How well do first-principles methods describe Cr5BSi3 (P63/mcm)?

Lattice constant a: calculated: PBE 7.005 Å; PBEsol 6.943 Å | experiment: 7.06 Å (D8_8, approximate composition)
Lattice constant c: calculated: PBE 4.707 Å; PBEsol 4.634 Å | experiment: 4.73 Å (Mn5Si3 type (D88))